Simulation summary

Calculations on a neutral vacancy on the Cu sublattice in CuAlF6 (R-3, no. 148) (32-atom host supercell) with DFT (PBEsol) yield a total magnetization of the cell of 8.998 μB and a maximum spin magnetic moment on a single atom of 1.098 μB.

With HSE06 hybrid DFT, we obtain for Ca3MgCuSe5 (Imm2, no. 44) a computed electronic band gap of 0.00 eV.

With r2SCAN meta-GGA, we obtain for Hg incorporated on the Au sublattice in Rb3AuSn4 (Pmmn, no. 59) (1 in every 4 substituted) an a-axis lattice constant of 7.211 Å, a unit-cell edge length b of 13.31 Å, a c-axis lattice parameter of 6.625 Å, a ⟨d⟩ from the doped site to its 4 NNs of 2.892 Å and a relative change in mean atomic volume of 0.062 %.

With PBEsol+DMFT, we obtain for Ba2La2NiTe2O12 (R-3, no. 148) a largest screened d-shell local moment in the paramagnetic phase of 1.859 μB and a maximum short-time (τ = 0) d-shell moment of 1.900 μB.

Calculations on Si incorporated on the Sb sublattice (next to 4 Sb and 6 Zr) in Zr3Sb4 (I4/mmm, no. 139) (Si doping level: 25%) with HSE06 hybrid DFT yield an electronic DOS in a window of about ±0.4 eV centered on the Fermi energy of 0.404 states/eV per atom.

With DFT-LDA, we obtain for the (101) surface of U2BiN2 (I4/mmm) (11.0 Å film) a total magnetic moment per atom of 0.62 Bohr magnetons per atom.

Calculations on Ru incorporated on the Ti sublattice in TiS (titanium(II) sulfide) (P63/mmc, no. 194) (1 in every 18 substituted) with r2SCAN meta-GGA yield a substitution energy of 2.84 eV.

With r2SCAN+SOC, we obtain for the (100) facet of HgTl4S2 (P-1, no. 2) (15.5 Å thick) (remark: doubtful: it includes the strain energy of another functional's geometry) a specific surface energy of 0.19 J/m2.

With DFT (PBEsol), we obtain for BeZnTe2 (Cm, no. 8) a bulk modulus K of 55 GPa.

With MACE-MPA-0+D3(BJ) (machine-learned potential), we obtain for ordered W0.5Mo0.5S0.5Se1.5 (P21/m, no. 11) a formation energy from the elements of -0.72 eV atom⁻¹.

Calculations on Sr2PtI (P21/m, no. 11) with HSE03 yield an electronic DOS in a window of about ±0.4 eV centered on the Fermi energy of 0.357 states/eV per atom.

With DFT (PBEsol), we obtain for a (100) film of MgZrSb (about 11 Å thick (on the ordered crystal's own axes), with In for the outermost Mg) an electronic DOS in a window of about ±0.2 eV centered on the Fermi energy of 0.577 states/eV per atom.

Calculations on ScZrIrAg (F-43m) with r2SCAN+SOC yield a formation energy from the elements of -0.59 eV atom⁻¹.

Calculations on Cu5Al2Si (I4/mmm) with r2SCAN+D4 yield a formation energy from the elements of -0.10 eV atom⁻¹.

With HSE06 hybrid DFT, we obtain for a neutral S antisite on the Mo site (next to 6 S) in Mo3Re2S7Te3 (Cm, no. 8) (30 atoms per supercell, pure elements as reference) (remark: doubtful: it includes the strain energy of another functional's geometry) an E_f of 6.62 eV.

Calculations on the (100) facet of ScPd2Cu (I4/mmm, no. 139) (6.0 Å thick) with HSEsol (remark: doubtful) yield an electronic DOS in a window of about ±0.2 eV centered on the Fermi energy of 0.293 states/eV per atom.

With DFT-LDA, we obtain for La3CoGa3Ge2 (P31m, no. 157) an electronic DOS in a window of about ±0.4 eV centered on the Fermi energy of 0.496 states/eV per atom and a maximum spin magnetic moment on a single atom of 0.000 μB.

Calculations on Ag incorporated on the Cd sublattice in a sheet of CdI2 (cadmium(II) iodide) (1 in every 12 substituted) with DFT (PBEsol) yield a total magnetization of the cell of 1 μB and a maximum spin magnetic moment on a single atom of 0.184 μB.

Calculations on I substituting for Te (next to 3 Sn) in HfSnSe2Te2 (P3m1) (1 in 8) with rev-vdW-DF2 yield an electronic DOS in a window of about ±0.4 eV centered on the Fermi energy of 0.313 states/eV per atom.

With CHGNet 0.3.0 (machine-learned potential), we obtain for VAu7Cu8 (I4/mmm, no. 139) (dopant pair: middle) a pair interaction energy (negative = attractive) of -0.050 eV.

Calculations on the (100) facet of Ba5O4 (I4/m, no. 87) (8.7 Å thick) with DFT (PBEsol) yield a computed electronic band gap of 0.00 eV.

Calculations on Mn incorporated on the Fe sublattice (next to 12 Fe and 2 Si) in Fe2Si (diiron silicide) (P4/mmm, no. 123) (1 in every 16 substituted) with DFT (PBEsol) yield an a-axis lattice constant of 2.767 Å, a c-axis lattice parameter of 8.167 Å, a ⟨d⟩ from the doped site to its 14 NNs of 2.553 Å and a relative change in mean atomic volume of -0.120 %.

Calculations on a neutral Cu vacancy (6-fold site) in LaNiCu2 (R3m) (32-atom cell) with vdW-DF-C09 yield an electronic DOS in a window of about ±0.4 eV centered on the Fermi energy of 0.625 states/eV per atom.

With HSE06 hybrid DFT, we obtain for the (100) facet of BaZn2Al5 (Immm, no. 71) (6.3 Å thick) (remark: doubtful: it includes the strain energy of another functional's geometry) a specific surface energy of 0.70 J/m2.

Calculations on IrSn4 (C2/m) with vdW-DF2 yield an electronic DOS in a window of about ±0.4 eV centered on the Fermi energy of 0.392 states/eV per atom.

Calculations on the (100) surface of Rh4Zn3Sb (I4/mmm) (4.3 Å film) with r2SCAN+D3(BJ) yield an electronic DOS in a window of about ±0.2 eV centered on the Fermi energy of 0.722 states/eV per atom.

With BEEF-vdW, we obtain for Pb incorporated on the Sn sublattice (site 2 of 3) in Ca2RhIr3Sn4 (C222, no. 21) (1 in every 12 substituted) an electronic DOS in a window of about ±0.4 eV centered on the Fermi energy of 0.510 states/eV per atom.

With HSE06 hybrid DFT, we obtain for a neutral N interstitial in Ta3W (P4/mmm) (32-atom cell, W-rich) (remark: doubtful: it includes the strain energy of another functional's geometry) an E_f of -2.28 eV.

With SevenNet-l3i5 (machine-learned potential), we obtain for the (110) facet of NaBa2RuO6 (Fm-3m, no. 225) (11.6 Å thick) a specific surface energy of 0.58 J/m2.

Calculations on Sr substituting for Mo in A15 Mo3Si (Pm-3n) (1 in 24) with WC (remark: doubtful: it includes the strain energy of another functional's geometry) yield a substitution energy of 4.53 eV.

With EAM (force field), we obtain for PtCoCu2 (I-4m2) a volume per atom of 11.9 Å³/atom.

With SCAN+rVV10, we obtain for a film, in (100) orientation, of MgScZr (approx. thickness 8 Å, Cd instead of the outermost Mg) a computed electronic band gap of 0.00 eV.